DFT results

When La2MnO4 (space group I4/mmm) is calculated with PBEsol+SOC, the density of states within about 0.4 eV of the Fermi level is 0.242 states/eV per atom, the largest spin moment on one atom is 2.746 μB and the largest orbital moment on one atom, in size is 0.038 μB.
When tetragonal Ti3Nb3C4N2 (space group No. 99) is calculated with r2SCAN+SOC, the density of states within about 0.4 eV of the Fermi level is 0.364 states/eV per atom.
When monoclinic La3Bi6SbAs2 (space group No. 12) is calculated with LDA, the density of states within about 0.4 eV of the Fermi level is 0.525 states/eV per atom and the energy of mixing from LaBi2Sb and LaBi2As in the P4/mmm structure is 2.198 meV/atom.
We ran LDA on tetragonal CoTi (space group No. 123) (on the lattice of CoMn) (remark: doubtful) and found that its density of states within about 0.4 eV of the Fermi level is 1.576 states/eV per atom and its spin polarisation near the Fermi level is -3.98 %.